AlCl3 adsorbed on methylated a-SiO2 slab modeling SiOCH, bearing 2.8 Si-CH3 groups and 1.4 OH groups per nm² (supercell area 1.45 nm², p_gas = 10 Pa) was studied in transition-state theory on optB88-vdW//r2SCAN+rVV10 (remark: not checked against measurements; one patch of a glass that a learned potential made; the slab may have a lower form), where its log₁₀ of the equilibrium fractional surface coverage of the undissociated molecule at 250 °C, reactions excluded equals -0.4.
Tetrakis(ethylmethylamido)hafnium adsorbed on a full inhibitor layer of acetylacetone (enol) (bound by Hacac + NH2* → C5H7O2* + NH3; 3.4 per nm²) on amorphous Si3N4 with 4.3 NH2 and 4.3 NH per nm² (1.16 nm² cell, gas at 10 Pa) was studied in transition-state theory on ωB97M-V//r2SCAN+rVV10 (remark: not checked against measurements; one patch of a glass that a learned potential made; the slab has a lower form; with estimated vibrations), where its log₁₀ of the equilibrium fractional surface coverage of the undissociated molecule at 250 °C, reactions excluded equals -8.9.
Within transition-state theory on rev-vdW-DF2//r2SCAN+rVV10, tetrakis(dimethylamido)hafnium adsorbed on a full inhibitor layer of methoxytrimethylsilane (bound by SiMe3(OMe) → SiC4H11O* + ½ H2; 2.5 per nm²) on Ru (0001), bare (supercell area 1.57 nm², p_gas = 10 Pa) (remark: not checked against measurements; with estimated vibrations) is found to have a log₁₀ of the equilibrium fractional surface coverage of the undissociated molecule at 250 °C, reactions excluded of -10.3.